vdW-DF3-opt1 predicts that the neutral aluminum vacancy (site 2 of 2) in monoclinic Hf4Ti2Al3C3 (space group C2/c, monoclinic) (24-atom cell) has a density of states within about 0.4 eV of the Fermi level of 0.491 states/eV per atom.

HSE06 predicts that the (0 0 1) face of orthorhombic PbSn2S2Se (space group Cmc21, orthorhombic) (8.8 Å film) has an electron affinity of 3.47 eV.